Simulation summary

Ca2ZrVO6 [P21/c]; r²SCAN+U (remark: without LO-TO splitting); highest optical phonon frequency at Γ 790 cm^-1